Calculated properties

r2SCAN+rVV10 gives KSmTe2(10-14) in No. 166 (remark: 4f levels left out) an electron affinity χ from a semilocal functional of 3.28 eV and a semilocal ionization energy of 4.78 eV.